First-principles data

With r²SCAN+rVV10, we obtain for a Si dangling bond (backed by three O) near the interface of SiO2 on Si0.75Ge0.25(110) strained to Si (4.3 Å into the amorphous SiO2 from interface 2, total charge 0, reaction: Si-H + NH3 → Si-NH2 + H2) (remark: one path at one site in one model; an end point may not be fully relaxed; may include a change elsewhere in the stack; the path dips below its start; the path dips below its end; the reactants have a lower arrangement; not checked against measurements) an E_FS − E_IS of -0.58 eV.
Calculations on near-interface V_O, monoclinic HfO₂(001) on amorphous SiO₂ (2.2 Å into the amorphous SiO2 from interface 1, total charge 0, reaction: among the atoms of Si-Si + NH3, a step that breaks Si-Si and N-H and forms Hf-O, Hf-N, Hf-O, Si-O and Si-H) with r²SCAN+rVV10 (remark: one path at one site in one model; not checked against measurements) yield an E_FS − E_IS of -2.31 eV.
Calculations on a Si dangling bond (backed by three N) near the interface of Si3N4 on the polar faces of Al0.25Ga0.75N (5.1 Å into the amorphous Si3N4 from interface 2, the N face, (000-1), of Al0.25Ga0.75N against Si3N4, total charge 0, reaction: among the atoms of Si-H + NH3, a step that breaks Si-H, Si-H and N-H and forms Si-H, Si-H and H-N) with r2SCAN (remark: one path at one site in one model; not checked against measurements) yield an E_FS − E_IS of 0.00 eV.
With r²SCAN+rVV10, we obtain for an As dangling bond (backed by one As, one Ga and one In) near the interface of Al2O3 on As-terminated In0.5Ga0.5As(001) (1.3 Å into the In0.5Ga0.5As from interface 1, the upper As-terminated (001) face of In0.5Ga0.5As against Al2O3, total charge 0, reaction: among the atoms of As-H + HCl, a step that breaks As-H and As-H and forms H-H) (remark: one path at one site in one model; not checked against measurements) an E_FS − E_IS of 0.76 eV.
With r²SCAN+rVV10, we obtain for a Si dangling bond (backed by two Si and one O) near the interface of HfSiO4 on Si(001) (0.7 Å into the Si from interface 1, the upper (001) face of Si against HfSiO4, total charge 0, reaction: among the atoms of Si• + HCl, a step that breaks O-Hf and O-H and forms Si-H and Si-Cl) (remark: one path at one site in one model; the start was held apart, and is no minimum; not checked against measurements) an E_FS − E_IS of -0.84 eV.
Calculations on an O vacancy near the interface of SiO2 on relaxed Si0.25Ge0.75(001) (1.4 Å into the amorphous SiO2 from interface 1, total charge 0, reaction: Si-Si + H2 → Si-H + H-Si) with HISS (remark: one path at one site in one model; the reactants have a lower arrangement; the products have a lower arrangement; not checked against measurements) yield an E_FS − E_IS of 0.82 eV.
Calculations on an O vacancy near the HfO₂/SiO₂/Si₀.₇₅Ge₀.₂₅(001) interface (Si₀.₇₅Ge₀.₂₅ strained to Si) (2.6 Å into the amorphous SiO2 from interface 1, the upper (001) face of Si0.75Ge0.25 against SiO2, total charge 0, reaction: among the atoms of Si-Si + H2O, a step that breaks Si-H and O-H and forms Si-H and O-H) with RPBE (remark: one path at one site in one model; not checked against measurements) yield an E_FS − E_IS of -0.02 eV.
With HISS, we obtain for a near-interface Ga dangling bond with three N back-bonds at SiO₂ on both polar faces of Al₀.₂₅Ga₀.₇₅N (0.6 Å into the Al0.25Ga0.75N from interface 1, the metal face, (0001), of Al0.25Ga0.75N against SiO2, total charge 0, reaction: among the atoms of Ga-H + HCl, a step that breaks Ga-O, Ga-H and Cl-H and forms Al-Cl and H-H) (remark: one path at one site in one model; an end point may not be fully relaxed; may include a change elsewhere in the stack; the path dips below its end; not checked against measurements) an E_FS − E_IS of -1.38 eV.